DFT results

When the (110) surface plane of tetragonal VTaC2 (P4/mmm) (slab thickness = 4.4 Å) is calculated with GGA-PBEsol, the work function is 3.7 eV.

When In substituting for Sn in ZrSnSe4 (P-3m1) (1 in 4) is calculated with HSE06 (remark: doubtful), the net spin moment of the cell is 1 μB.

We ran HSE06 on monoclinic Ag6NbVO8 (C2) (remark: doubtful: it includes the strain energy of another functional's geometry) and found that its energy of mixing from Ag3VO4 and Ag3NbO4 in the C2/c structure is 0.927 meV/atom.

We ran rev-vdW-DF2 on trigonal WMo3Se2Te6 (P3m1) and found that its lattice constant a is 3.474 Å and its lattice constant c is 27.63 Å.

We ran GGA-PBEsol on smithsonite (zinc(II) carbonate) and found that its highest zone-centre vibration of the computed cell is 1404 cm⁻¹.

When a sheet of ZnAl2P2I2 (Fmm2) (2 layers) is calculated with LDA (remark: doubtful), the electron affinity is 4.2 eV.

We ran GGA-PBEsol on the (100) surface plane of tetragonal AlB2N3 (I-4m2) (slab thickness = 6.8 Å) and found that its electron affinity is 4.0 eV.

We ran TPSS on P on the Te site (PTe) (6-fold site) in a sheet of SnSb2Te4 (dopant: P, 25%) and found that its computed widest gap near the Fermi level is 0.492 eV and its computed gap between filled and empty levels is 0.000 eV.

When the (10-10) surface plane of hexagonal TaV2Nb3N6 (P-62m) (slab thickness = 4.3 Å) is calculated with MS2, the work function is 3.8 eV.

We ran GGA-PBEsol on cubic Ti3InN (Pm-3m) and found that its volume is 14 Å³/atom.

When monoclinic magnesium metasilicate (MgSiO3) (C2/m) is calculated with vdW-DF, the mean electron mass is 0.45 m_e.

We ran PBE+D3(BJ) on the (10-10) surface plane of wurtzite magnesium selenide (slab thickness = 11.0 Å) and found that its electron affinity is 3.5 eV.

We ran GGA-PBEsol on CrB-type ZrNi (remark: doubtful: the average over energy may be far from the value at the Fermi level itself, and can even change the other way) and found that its density of states within about 0.4 eV of the Fermi level is 0.818 states/eV per atom.

We ran WC on hexagonal Fe2SeTe (P-6m2) and found that its net moment is 1.1 μB/atom.

We ran r²SCAN on rhombohedral Y3AlO6 (R3) and found that its volume is 13 Å³/atom.

When a neutral missing Ge atom (VGe) (site 3 of 4) in trigonal GeSi2 (P3m1) (48-atom cell, Ge-rich growth conditions) is calculated with LAK (remark: doubtful: it includes the strain energy of another functional's geometry), the defect formation energy is 3.9 eV.

When TiRuGe (P4/nmm) is calculated with MACE-MPA-0 (machine-learned potential), the volume is 16 Å³/atom.

We ran r²SCAN on the (010) surface of RbAlO2 (Pna21) (11.9 Å film) (remark: doubtful: it includes the strain energy of another functional's geometry) and found that its surface energy is 1.3 J/m2.

We ran GGA-PBE on Ti on the Re site (TiRe) in hexagonal ReFe3 (P6_3/mmc) (1 out of 6) and found that its lattice constant a is 5.084 Å, its lattice constant c is 4.069 Å, its mean distance from the doped site to its 12 nearest neighbours is 2.559 Å and its change in volume per atom is 0.532 %.

We ran r²SCAN on a neutral missing Nb atom (VNb) (site 1 of 2) in orthorhombic Nb3WSi8 (Immm) (36 atoms per supercell, pure elements as reference) and found that its defect formation energy is 4.7 eV.

When PbSn4Se5 (I4/mmm) is calculated with LDA, the volume is 26 Å³/atom.

We ran r²SCAN+D3(BJ) on hexagonal AgBiBa6N2 (P-6m2) and found that its energy of formation is -0.7 eV/atom.

When Ag2InSn (P21/m) is calculated with GGA-PBEsol, the density of states within about 0.2 eV of the Fermi level is 0.334 states/eV per atom.

We ran r²SCAN on the (010) surface plane of orthorhombic dizinc stannate (Zn2SnO4) (Pbam) (slab thickness = 14.6 Å) and found that its ionization energy is 6.4 eV. In the lab, Zn2SnO4 (Fd-3m) shows an ionisation energy of 7.94 eV.